DFT results

[r²SCAN] orthorhombic dichromium boride, +3.6% biaxial strain in the (001) plane, other dimensions held: mean NN distance = 2.211 Å, smallest first-neighbour distance of boron = 2.179 Å, distance from boron to the furthest atom in its first coordination sphere = 2.256 Å
[OFR2] La5Ag4Cd (P4/mmm) (remark: doubtful: it includes the strain energy of another functional's geometry): formation energy = -0.26 eV atom⁻¹
[RPA@r2SCAN] cupric oxide (P6_3mc): formation energy = -0.48 eV atom⁻¹; vs experimental value: CuO (C2/c): formation enthalpy -157 kJ/mol (298 K)
[r²SCAN] scandium niobate (I4_1/amd): directionally averaged hole effective mass (harmonic mean) = 1.388 m₀